Calculated properties

carbon substituting for oxygen near the interface of amorphous HfO2 on amorphous InGaZnO4, depth in a-InGaZnO4 = 0.9 Å, relative to interface 1 by TASK (remark: one site in one model; includes a wider rearrangement of the stack; its depth differs with its charge; the same calculation in HSE06 missed its lab check) => Et − Ev (+6/+4), a-InGaZnO4 1.00 eV
O-site C with added H close to the a-Al2O3/a-InGaZnO4 interface, depth in a-InGaZnO4 = 1.2 Å, relative to interface 1 by TASK (remark: one site in one model; the glass itself may hold the carrier; the passivant doesn't stay bonded at the defect; includes a wider rearrangement of the stack; its depth differs with its charge; the same calculation in HSE06 missed its lab check) => Et − Ev (+5/+1), a-InGaZnO4 2.31 eV, Et − Ev (+1/-1), a-InGaZnO4 2.35 eV
O vacancy with 2 N in place of 2 O beside it near the interface of amorphous SiO2 on amorphous InGaZnO4, depth in a-InGaZnO4 = 0.8 Å, relative to interface 1 by TASK (remark: one site in one model; a metastable level in HSE06; involves a charge at which two N have bonded as N2 or its anion; includes a wider rearrangement of the stack; an unsure charge correction; its depth differs with its charge; the same calculation in HSE06 missed its lab check) => Et − Ev (+2/+1), a-InGaZnO4 0.05 eV